{"formula": "Pd3IrSc4", "sg": "P4/mmm", "xc": "r2SCAN meta-GGA", "density of states within about 0.4 eV of the Fermi level [states/eV per atom]": 0.597}
{"formula": "(010) Si2CGe surface", "sg": "Cm", "case": "6.6 Å thick", "xc": "DFT (PBEsol)", "ionization potential [eV]": 4.9}
{"formula": "Ta3NbRu5Co", "sg": "Cm", "xc": "HSE06 hybrid DFT", "remark": "doubtful: it includes the strain energy of another functional's geometry", "formation energy [eV per atom]": -0.4}
{"formula": "HgZn2S2Se", "sg": "P3m1", "case": "(11-20) surface, 6.0 Å film", "xc": "DFT (PBEsol)", "electron affinity [eV]": 4.2}
{"formula": "(001) CuAuSeS3 surface", "sg": "P2_1/m", "case": "22.9 Å thick", "xc": "DFT (PBEsol)", "electron affinity [eV]": 4.6}
{"formula": "(110) BiSrBS4 surface", "sg": "C2/m", "case": "11.2 Å thick", "xc": "PBEsol+D3(BJ)", "electron affinity [eV]": 3.5}
{"formula": "1T-HfTe2", "sg": "P-3m1", "case": "Sr substituting for Hf, 1 in 9", "xc": "PET-OMat-S (machine-learned potential)", "remark": "doubtful: it includes the strain energy of another functional's geometry", "substitution energy [eV]": 0.4}
{"formula": "(110) NiTa8 surface", "sg": "I4/mmm", "case": "20.2 Å thick", "xc": "r2SCAN meta-GGA", "work function [eV]": 4.9}